Calculated properties

DFT (PBEsol) run on Cd3S2Se (space group R3m) finished: effective mass of electrons = 0.09 m0